| Compound | Symmetry | Method | Result |
|---|---|---|---|
| Fe2GeO5 | I4_1/amd | r2SCAN | largest altermagnetic splitting between spin-up and spin-down bands 0.53 eV; average AM spin splitting 0.105 eV; altermagnetic (AM) stabilisation energy ΔE = min(E_non-AM) − min(EAM) 2.1 meV per magnetic atom |
| C3Mg4SeY2 | P2/c | r2SCAN | theoretical density 3.49 g/cm3; signed distance to the hull of all other phases (positive above) 86 meV/atom; cohesive energy 4.53 eV per atom; D(EF) 0.31 per eV per atom |